Computed values

low-density a-InGaZnO4 (ρ = 5.24 g/cm³), Ga atom (neighbours O at 1.87, 1.96, 2.13 and 2.21 Å; nearest metal Zn at 3.02 Å; 1.76 Å from the defect) with the most spin in its sphere at an O vacancy (charge +1; the missing O was bonded to 2 Ga and 1 Zn; nearest metals Ga at 1.8 Å, Zn at 2.1 Å, Ga at 2.5 Å, In at 3.4 Å and In at 3.7 Å)
functional: DFT-r2SCAN
remark: a learned potential made the glass; this form is never the stable one in HSE06
net s spin on the atom (in its PAW sphere): 0.170 electrons
net p spin on the atom (in its PAW sphere): 0.107 electrons
net d spin on the atom (in its PAW sphere): -0.003 electrons